First-principles data

RuO2 (#136), neutral O self-interstitial, supercell of 24 atoms, under oxygen-rich conditions by MACE-MPA-0 (machine-learned potential) -> defect formation energy 2.08 eV
PbSnSe2Te (R3m), neutral Pb-on-Sn antisite, 35-atom cell, from the pure elements by DFT-LDA (remark: doubtful: it includes the strain energy of another functional's geometry) -> defect formation energy 0.09 eV
ordered Hg0.4Zn0.6S0.4Te0.6 (#8), neutral S monovacancy (next to 4 Hg), 30-atom supercell, elemental reference states by DFT-LDA (remark: doubtful: it includes the strain energy of another functional's geometry) -> defect formation energy 1.69 eV
1T-PtTe2, neutral Te self-interstitial, supercell of 27 atoms, under platinum-rich conditions by DFT-LDA (remark: doubtful: it includes the strain energy of another functional's geometry) -> defect formation energy 3.04 eV
ordered In0.375Ga0.625As (#38), neutral In antisite on the As site (site 1 of 5), 32-atom supercell, elemental reference states by WC (remark: doubtful: it includes the strain energy of another functional's geometry) -> defect formation energy 2.33 eV
Al4SiO8 (C2/m), neutral O interstitial, 26-atom cell, from the pure elements by LAK (remark: doubtful: it includes the strain energy of another functional's geometry) -> defect formation energy 2.12 eV
TiSnS4 (#82), neutral Ti monovacancy, 30-atom supercell, elemental reference states by PET-MAD-S 1.6 (machine-learned potential) -> defect formation energy 5.15 eV
W2NiCuAl4 (#123), neutral Ni monovacancy, 32-atom supercell, elemental reference states by DFT (PBEsol) -> defect formation energy 1.89 eV